AmCs8O6 [R-3]
functional: r2SCAN+rVV10
formation energy from the elements: -1.61 eV/atom

AgSbBr6 [P42/m]
functional: r2SCAN+rVV10
formation energy from the elements: -0.46 eV/atom

Ba4SnBi4 [P42/nmc]
functional: r2SCAN+rVV10
formation energy from the elements: -0.96 eV/atom

K2Pa2Se5 [Cmce]
functional: r2SCAN+rVV10
formation energy from the elements: -1.65 eV/atom